{"formula": "Ti(OiPr)4 adsorbed on bare C54-TiSi2(001)", "case": "coverage 0.64 per nm², intact", "xc": "rev-vdW-DF2", "remark": "the thin slab distorts; the surface is metastable, as it has a lower form", "min. d(O–Ti), adsorbate O to surface Ti [Å]": 1.96}
{"formula": "β-Si3N4", "sg": "P63/m", "case": "Mn on Si's site, charge 0, spin 3/2, about Cs symmetry, nucleus: Si with 4 N at 1.72 to 1.74 Å, 3.07 Å from the atom with the most spin", "xc": "HSE06", "N↑ − N↓ in the atom's Voronoi cell [electrons]": 0.009, "atomic s spin population ρ_s (PAW sphere) [electrons]": 0.001, "p contribution to the site's PAW-sphere spin magnetisation [electrons]": 0.003, "integrated d spin density inside the atomic PAW sphere [electrons]": 0.002}
{"formula": "chlorine substituted for silicon at the (011) twin boundary in MnP-structured NiSi", "case": "segregant areal density 3.01 nm^-2", "xc": "r2SCAN", "d_min(Cl-Ni) [Å]": 2.25, "chlorine solute charge by Bader partitioning [e]": -0.58, "change in grain boundary normal expansion with respect to the clean boundary [Å]": 0.18}
{"formula": "amorphous oxide of In and Ga in the atomic ratio 1:1", "case": "Ga atom (neighbours O at 1.82, 1.84, 1.86 and 2.20 Å; nearest metal Ga at 2.89 Å; 2.19 Å from the defect) at an O vacancy (charge +1; the missing O was bonded to 3 Ga; nearest metals Ga at 1.9 Å, Ga at 2.2 Å, Ga at 2.2 Å, Ga at 3.3 Å and In at 3.3 Å)", "xc": "r2SCAN", "remark": "not checked against measurements; a learned potential made the glass; it may ionize in a larger cell; this method's Ga and In couplings were 30 to 70% too small in two measured radicals; the isotropic part lacks core polarization; this form is never the stable one in HSE06", "Fermi contact term of the ⁶⁹Ga nucleus [MHz]": 205, "smallest-magnitude ⁶⁹Ga A-tensor principal value [MHz]": 196, "principal value of A(⁶⁹Ga) with the second-largest magnitude [MHz]": 196, "principal ⁶⁹Ga HFCC (largest in magnitude) [MHz]": 222}
{"formula": "Ir(111), with a quarter layer of O in fcc hollows (2×2)", "case": "Cl atom (bonded to Si, and to Ir of the surface) of intact adsorbed Si2Cl6, coverage 0.98 per nm²", "xc": "r²SCAN ΔSCF on r²SCAN+rVV10 geometries", "remark": "its lab check passed, but had no case like this; at best metastable, as a reacted form is lower", "Cl 2p3/2 core-level binding energy (CLBE, Fermi-level reference, aligned to one measured peak) [eV]": 199.59}
{"formula": "gaseous MoF3Cl2", "case": "name: dichlorotrifluoromolybdenum", "xc": "ωB97X-D3(BJ)", "zero-point energy [eV]": 0.270, "lowest harmonic vibrational frequency [cm⁻¹]": 98, "highest harmonic vibrational frequency [cm⁻¹]": 747}
{"formula": "free-standing rock-salt (Fm-3m) MgO(110) slab with 10 cation layers", "case": "2×2 cell, with 1 × (O replaced by 2 F) on each face per 50 Å² cell", "xc": "r²SCAN+rVV10", "remark": "not checked against measurements", "surface energy σ (mean of both faces, relative to the crystal and free HF and H2O at 0 K) [J/m^2]": 1.50, "energy relative to the bulk rock salt (Fm-3m) phase and free HF and H2O at 0 K [meV per cation]": 231.7, "E(products) − E(reactants) per O replaced by 2 F when the clean slab reacts with HF and liberates H₂O [eV]": -3.734, "unsigned vacuum potential jump ΔV_vac between opposite faces [eV]": 0.00, "ΔIP vs. bare film (bulk VBM reference, mean of both surfaces) [eV]": 0.96}
{"formula": "reaction dmbd* + O* → CH3C(CH)C(CH2)CH3* + OH* on Ru(0001)", "case": "dmbd: 2,3-dimethylbutadiene", "xc": "r²SCAN+rVV10//rev-vdW-DF2", "remark": "the same calculation in rev-vdW-DF2 missed its lab check", "ΔE‡ from the separately adsorbed reactants [eV]": 1.42}